Computed values

According to HSE06 at r2SCAN's lattice, the P_N defect in beta-silicon nitride (charge +2, C3 symmetry, atom: the defect's P, with 1 N and 3 Si as neighbours) has a highest local vibrational mode (LVM) frequency with only this atom allowed to move of 508 cm-1. At the HSE06 at r2SCAN's lattice level, the N_C–Cl_C complex in 4H-silicon carbide (4H polytype, charge 0, C1 symmetry, atom: the defect's N, with 3 Si as neighbours) (remark: the structure may be metastable in r2SCAN) shows a highest local vibrational mode (LVM) frequency with only this atom allowed to move of 803 cm-1. According to DFT-r2SCAN, C on O's site next to N on O's site in monoclinic HfO2 (P21/c) (charge +1, at a 3-fold site of O, C1 symmetry, atom: the defect's C, with 1 N and 3 Hf as neighbours) has a highest local vibrational mode (LVM) frequency with only this atom allowed to move of 1133 cm-1, an Einstein wavenumber along the intermediate principal axis (all other atoms fixed) of 481 cm-1 and a lowest vibrational wavenumber from the single-atom partial Hessian (all other atoms frozen) of 445 cm-1. At the DFT-r2SCAN level, Ge on Si's site next to interstitial Cl in diamond cubic Si (Fd-3m) (charge +1, C1 symmetry, atom: the defect's Cl, with 2 Si as neighbours) (remark: may depend on the cell's size and k-points) shows a highest local vibrational mode (LVM) frequency with only this atom allowed to move of 408 cm-1, an Einstein wavenumber along the intermediate principal axis (all other atoms fixed) of 230 cm-1 and a lowest vibrational wavenumber from the single-atom partial Hessian (all other atoms frozen) of 85 cm-1. At the DFT-r2SCAN level, the H_i–C_O complex in alpha-alumina (charge 0, C1 symmetry, atom: the defect's C, with 1 H and 4 Al as neighbours) shows a highest local vibrational mode (LVM) frequency with only this atom allowed to move of 1010 cm-1, an Einstein wavenumber along the intermediate principal axis (all other atoms fixed) of 791 cm-1 and a lowest vibrational wavenumber from the single-atom partial Hessian (all other atoms frozen) of 559 cm-1. According to DFT-r2SCAN, N on O's site next to S on O's site in alpha-quartz SiO2 (P3221) (charge +1, C1 symmetry, atom: the defect's N, with 1 S and 2 Si as neighbours) has a highest local vibrational mode (LVM) frequency with only this atom allowed to move of 885 cm-1, an Einstein wavenumber along the intermediate principal axis (all other atoms fixed) of 712 cm-1 and a lowest vibrational wavenumber from the single-atom partial Hessian (all other atoms frozen) of 356 cm-1. At the DFT-r2SCAN level, the C_N–C_N complex in disilicon dinitride oxide (Cmc21) (charge +2, C1 symmetry, atom: the other of the defect's two C, with 1 C and 2 Si as neighbours) (remark: the structure may be metastable in r2SCAN) shows a highest local vibrational mode (LVM) frequency with only this atom allowed to move of 1048 cm-1, an Einstein wavenumber along the intermediate principal axis (all other atoms fixed) of 809 cm-1 and a lowest vibrational wavenumber from the single-atom partial Hessian (all other atoms frozen) of 517 cm-1.